r2SCAN+rVV10 predicts that rhombohedral CsF3 (R-3m) has a lowest optical vibration of 108 cm⁻¹, a highest vibration at Γ, with the longitudinal shift of 610 cm⁻¹ and a total width of the hyperbolic ranges of 239 cm⁻¹.

r2SCAN+rVV10 gives monoclinic LiSCN (C2/m) a lowest optical vibration of 76 cm⁻¹, a highest vibration at Γ, with the longitudinal shift of 2155 cm⁻¹, a total width of the hyperbolic ranges of 327 cm⁻¹ and a lowest polar vibration of 117 cm⁻¹.

r2SCAN+rVV10 gives orthorhombic CsSrBr3 (Pnma) a lowest optical vibration of 27 cm⁻¹ and a top vibration frequency of 194 cm⁻¹.

r2SCAN+rVV10 gives KWO2N (Pmc21) a lowest optical vibration of 76 cm⁻¹, a highest vibration at Γ, with the longitudinal shift of 1103 cm⁻¹, a total width of the hyperbolic ranges of 554 cm⁻¹ and a lowest polar vibration of 164 cm⁻¹.

r2SCAN+rVV10 predicts that trigonal PbLaAgCl6 (P3) has a lowest optical vibration of 19 cm⁻¹ and a top vibration frequency of 243 cm⁻¹.

r2SCAN+rVV10 predicts that ZrPtSn (F-43m) has a lowest optical vibration of 168 cm⁻¹ and a highest vibration at Γ, with the longitudinal shift of 210 cm⁻¹.

r2SCAN+rVV10 predicts that monoclinic RbSbSe2 (C2/c) has a lowest optical vibration of 28 cm⁻¹ and a highest vibration at Γ, with the longitudinal shift of 232 cm⁻¹.

r2SCAN+rVV10 predicts that ZnUO4 (Imma) has a lowest optical vibration of 66 cm⁻¹, a highest vibration at Γ, with the longitudinal shift of 784 cm⁻¹ and a total width of the hyperbolic ranges of 495 cm⁻¹.

r2SCAN+rVV10 predicts that TaO2(ClO2) (P21/m) has a lowest optical vibration of -82 cm⁻¹ and a highest vibration at Γ, with the longitudinal shift of 942 cm⁻¹.

DFT-r2SCAN predicts that rhombohedral NaBiS2 (R-3m) has a lowest optical vibration of 77 cm⁻¹, a lowest polar vibration of 77 cm⁻¹ and a width of negative permittivity between 30 and 330 cm⁻¹ of 82 cm⁻¹.

r2SCAN+rVV10 gives K2HfTe3 (P63/mcm) a lowest optical vibration of 33 cm⁻¹ and a highest vibration at Γ, with the longitudinal shift of 172 cm⁻¹.

r2SCAN+rVV10 predicts that monoclinic KBe2Br3Cl2 (C2) has a lowest optical vibration of 46 cm⁻¹, a highest vibration at Γ, with the longitudinal shift of 645 cm⁻¹ and a total width of the hyperbolic ranges of 222 cm⁻¹.

r2SCAN+rVV10 gives monoclinic ordered Ta0.5Nb0.5OCl2 (Cm) a lowest optical vibration of -79 cm⁻¹ and a highest vibration at Γ, with the longitudinal shift of 865 cm⁻¹.

DFT-r2SCAN gives orthorhombic Gd2IrPtH4 (Amm2) a lowest optical vibration of 86 cm⁻¹, a highest vibration at Γ, without the longitudinal shift of 1847 cm⁻¹ and a frequency of H in step with its own copies of 1227 cm⁻¹.

DFT-r2SCAN predicts that cubic Y3Ni4In13 (Pm-3n) has a lowest optical vibration of 37 cm⁻¹, a highest vibration at Γ, without the longitudinal shift of 223 cm⁻¹ and a frequency of Y in step with its own copies of 119 cm⁻¹.

r2SCAN+rVV10 gives tetragonal ZrO(ClO2)2 (P4bm) a lowest optical vibration of -91 cm⁻¹ and a highest vibration at Γ, with the longitudinal shift of 895 cm⁻¹.

r2SCAN+rVV10 gives orthorhombic Be2Os(CN)6 (Immm) a lowest optical vibration of 53 cm⁻¹, a highest vibration at Γ, with the longitudinal shift of 2270 cm⁻¹, a total width of the hyperbolic ranges of 428 cm⁻¹ and a lowest polar vibration of 197 cm⁻¹.

r2SCAN+rVV10 predicts that orthorhombic CsAgCl2 (Cmcm) has a lowest optical vibration of 32 cm⁻¹, a lowest polar vibration of 71 cm⁻¹ and a width of negative permittivity between 30 and 330 cm⁻¹ of 1 cm⁻¹.

r2SCAN+rVV10 gives tetragonal ordered TlBr0.75Cl0.25 (P4/mmm) a lowest optical vibration of 16 cm⁻¹ and a highest vibration at Γ, with the longitudinal shift of 163 cm⁻¹.

r2SCAN+rVV10 gives tetragonal Hg2GeSe4 (I-4) a lowest optical vibration of 35 cm⁻¹ and a highest vibration at Γ, with the longitudinal shift of 290 cm⁻¹.

r2SCAN+rVV10 gives rhombohedral Ba2PdTe (R-3m) a lowest optical vibration of 62 cm⁻¹ and a highest vibration at Γ, with the longitudinal shift of 135 cm⁻¹.

r2SCAN+rVV10 predicts that rhombohedral NaSnP (R3m) has a lowest optical vibration of 101 cm⁻¹, a highest vibration at Γ, with the longitudinal shift of 327 cm⁻¹ and a frequency of Na in step with its own copies of 131 cm⁻¹.

r2SCAN+rVV10 gives Li2ZrBr6 (P-31m) a lowest optical vibration of 64 cm⁻¹, a highest vibration at Γ, with the longitudinal shift of 325 cm⁻¹ and a total width of the hyperbolic ranges of 139 cm⁻¹.

r2SCAN+rVV10 gives TiGe2O6 (P-31m) a lowest optical vibration of 165 cm⁻¹, a lowest polar vibration of 247 cm⁻¹ and a width of negative permittivity between 30 and 330 cm⁻¹ of 45 cm⁻¹.